Calculated properties

[HSE06] hexagonal CdNaSb (P6_3/mmc): cell volume per atom = 28.7 Å³ per atom
[HSEsol] orthorhombic ordered Sc0.5Ga0.5N (Pmn2_1): calculated E_g = 3.64 eV
[HSE06] monoclinic ordered AgFeSe0.5Te1.5 (C2) (remark: not the ground state): magnetization M = 1.08 μB/atom
[HSE06] cubic InCuNi (F-43m): calculated E_g = 0.00 eV